Measurements on YPt2 (Fd-3m) find a = 7.59 Å (C15). According to DFT-r2SCAN, cubic YPt2 [Fd-3m, #227] has a lattice constant a of 7.647 Å.
At the r2SCAN+rVV10 level, the anatase polymorph of TiO2 (pseudomorphic (112) layer, biaxial strain ε∥ = -1%, C2/c, indexed on the ideal anatase cell with b ≥ a) (remark: not checked against measurements) shows a lattice constant a of 3.769 Å, a lattice constant b of 3.769 Å, a lattice constant c of 9.478 Å, a volume per formula unit of 33.66 Å³ and a largest deviation of a cell angle from 90° of 1.0 degrees.
At the DFT (LDA) level, layered hexagonal (held flat) GaN with B on 4.17% of the cation sites (clamped to the wurtzite phase's (0001) plane at -3% biaxial strain, one quasi-random Ga46B2N48 cell) (remark: not checked against measurements) shows a lattice constant a of 3.033 Å and a lattice constant c of 5.868 Å.
When VIr3 (Pm-3m) is measured, a = 3.812 Å (L1_2). According to DFT-PBEsol, Cu3Au-type VIr3 has a lattice constant a of 3.7941 Å.
At the DFT-PBEsol level, Sr-site-substituted SrTiO3 in the perovskite structure (2 Ba per 8 f.u.) (Cm (No. 8), single SQS cell at zero stress, a ≤ b ≤ c in the pseudocubic setting) (remark: not checked against measurements) shows a lattice constant a of 3.909 Å, a lattice constant b of 3.921 Å, a lattice constant c of 3.921 Å, a volume per formula unit of 60.11 Å³, a mean bond angle at the anions that join octahedra of 174.8 degrees and a largest deviation of a cell angle from 90° of 0.1 degrees.
At the DFT-r2SCAN level, layered hexagonal GaN alloyed with Y (8.33% of the cation sublattice), flat layers imposed (epitaxially strained to the (0001) plane of the wurtzite phase at -2% biaxial strain, single Ga44Y4N48 SQS) (remark: not checked against measurements) shows a lattice constant a of 3.174 Å and a lattice constant c of 5.683 Å.
According to DFT-PBEsol, wurtzite GaN alloyed with Nd at 33.3% of the cation sites (relaxed lattice parameters and positions (zero stress), one Ga32Nd16N48 SQS, no configurational averaging) (remark: not checked against measurements) has a lattice constant a of 3.425 Å and a lattice constant c of 5.429 Å.
At the DFT-PBEsol level, wurtzite Al0.75Sc0.25N alloyed with Y at 16.7% of the cation sites (relaxed lattice parameters and positions (zero stress), one Al28Sc12Y8N48 SQS, no configurational averaging) (remark: not checked against measurements) shows a lattice constant a of 3.358 Å and a lattice constant c of 5.027 Å.
At the DFT (LDA) level, wurtzite GaN with Ca on 16.7% of the cation sites and Hf on 16.7% of the cation sites (stress-free, one quasi-random Ga32Ca8Hf8N48 cell) (remark: not checked against measurements) shows a lattice constant a of 3.318 Å and a lattice constant c of 5.238 Å.
At the r2SCAN+rVV10 level, a CaTiO3-based perovskite alloy with 1 La on the Ca sublattice and 1 Al on the Ti sublattice per 8 formula units (SG P1, 1 SQS cell, unstressed, pc axes a ≤ b ≤ c) (remark: not checked against measurements) shows a lattice constant a of 3.808 Å, a lattice constant b of 3.808 Å, a lattice constant c of 3.813 Å, a volume per formula unit of 55.29 Å³, a mean bond angle at the anions that join octahedra of 156.4 degrees and a largest deviation of a cell angle from 90° of 0.5 degrees.
According to DFT-r2SCAN, wurtzite AlN with Zn on 8.33% of the cation sites and Ge on 8.33% of the cation sites (stress-free, one quasi-random Al40Zn4Ge4N48 cell) (remark: not checked against measurements) has a lattice constant a of 3.121 Å and a lattice constant c of 5.022 Å.
According to r2SCAN+rVV10, anatase-phase TiO2 in which 2 Ga and 2 Sb replace Ti atoms in a cell of 8 formula units (lowest-energy configuration found, zero stress, space group P2, axes of the ideal anatase cell with a ≤ b) (remark: not checked against measurements) has a lattice constant a of 3.818 Å, a lattice constant b of 3.818 Å, a lattice constant c of 9.658 Å, a volume per formula unit of 35.19 Å³ and a largest deviation of a cell angle from 90° of 0.3 degrees.
According to DFT (LDA), rock salt Al0.67Sc0.33N with P on 8.33% of the anion sites (relaxed lattice parameters and positions (zero stress), one Al32Sc16P4N44 SQS, no configurational averaging) (remark: not checked against measurements) has a lattice constant a of 4.275 Å.
At the r2SCAN+rVV10 level, zinc blende Al0.67Sc0.33N with In on 4.17% of the cation sites (stress-free, one quasi-random Al30Sc16In2N48 cell) (remark: not checked against measurements) shows a lattice constant a of 4.555 Å.
At the DFT (LDA) level, wurtzite GaN alloyed with Ca and Ta at 16.7% and 8.33% of the cation sites, respectively (relaxed lattice parameters and positions (zero stress), one Ga36Ca8Ta4N48 SQS, no configurational averaging) (remark: not checked against measurements) shows a lattice constant a of 3.273 Å and a lattice constant c of 5.231 Å.
At the r2SCAN+rVV10 level, perovskite LaLuO3 ((001) film at +3% biaxial strain, space group P21/m, pseudocubic axes a ≤ b) (remark: not checked against measurements) shows a lattice constant a of 4.275 Å, a lattice constant b of 4.275 Å, a lattice constant c of 4.060 Å, a volume per formula unit of 74.14 Å³, a mean bond angle at the anions that join octahedra of 142.6 degrees and a largest deviation of a cell angle from 90° of 1.9 degrees.